Calculated properties

We ran HSE06 on P$_\text{Ta}$ in melt-quenched amorphous Ta$_{28.57}$O$_{71.43}$ (remark: this method missed its lab check; a learned potential made the glass; only 3 of 6 sites gave a value) and found that its standard deviation over sites of the vertical level above valence band (charge +1 to 0) is 0.16 eV.

When C$_\text{Al}$ in melt-quenched amorphous Al$_{42.86}$O$_{42.86}$N$_{14.29}$ is calculated with HSE06 (remark: this method missed its lab check in oxides; a learned potential made the glass; only 3 of 6 sites gave a value), the standard deviation over sites of the vertical level above valence band (charge -1 to 0) is 0.19 eV.

We ran HSE06 on O vacancy in amorphous HfSiO4 (remark: this method missed its lab check; a learned potential made the glass; only 5 of 12 sites gave a value) and found that its standard deviation over sites of the vertical level above valence band (charge -1 to -2) is 0.19 eV.

When interstitial C in amorphous Al2O3 is calculated with HSE06 (remark: this method missed its lab check; a learned potential made the glass; only 3 of 6 sites gave a value), the standard deviation over sites of the vertical level above valence band (charge +1 to 0) is 1.02 eV.

We ran HSE06 on Be$_\text{Si}$ in melt-quenched amorphous Si$_{42.86}$N$_{57.14}$ (remark: this method missed its lab check in oxides; a learned potential made the glass; only 2 of 6 sites gave a value) and found that its standard deviation over sites of the vertical level above valence band (charge -2 to -1) is 0.14 eV.

We ran HSE06 on H$_\text{i}$ in melt-quenched amorphous La$_{20}$Al$_{20}$O$_{60}$ (remark: this method missed its lab check; a learned potential made the glass) and found that its standard deviation over sites of the vertical level above valence band (charge 0 to +1) is 0.25 eV and its standard deviation over sites of the vertical level above valence band (charge -1 to 0) is 0.24 eV.

When Ga$_\text{Ge}$ in melt-quenched amorphous Ge$_{33.33}$O$_{66.67}$ is calculated with HSE06 (remark: this method missed its lab check; a learned potential made the glass), the standard deviation over sites of the vertical level above valence band (charge 0 to -1) is 0.34 eV and the standard deviation over sites of the vertical level above valence band (charge -1 to 0) is 0.17 eV.

We ran HSE06 on H$_\text{O}$ in melt-quenched amorphous Hf$_{18.18}$Si$_{18.18}$O$_{45.45}$N$_{18.18}$ (remark: this method missed its lab check in oxides; a learned potential made the glass) and found that its standard deviation over sites of the vertical level above valence band (charge 0 to +1) is 0.83 eV and its standard deviation over sites of the vertical level above valence band (charge -1 to 0) is 0.35 eV.